formula & space group & functional & n(Cd 4d) per atom summed over filled states & centre of gravity of the occupied Cd 4d states with respect to the top of the valence band [eV] & n(Pt 5d) per atom summed over filled states & centre of gravity of the occupied Pt 5d states with respect to the top of the valence band [eV] & n(O 2p) per atom summed over filled states & centre of gravity of the occupied O 2p states with respect to the top of the valence band [eV] \\
\hline
CdO$_{6}$PtSr$_{3}$ & R$\bar{3}$c, no. 167 & r2SCAN meta-GGA & 9.9 & -7.44 & 7.6 & -3.74 & 5.2 & -2.64 \\